Vacancy-mediated Ni diffusion in WSi<sub>2</sub> in I4/mmm (on Si's site, paired with a vacancy of Si, rich limits set by the pure elements or spontaneous vacancies, ignoring other compounds) was studied in RPBE on r²SCAN geometries (remark: the same calculation in r2SCAN missed its lab check; may not be converged with the cell's size; a lower, disordered structure isn't counted; diffusion in real samples may be far faster), where its Q with thermal equilibrium vacancies (W-rich limit) equals 2.20 eV and its Q with thermal equilibrium vacancies (Si-rich limit) equals 2.65 eV.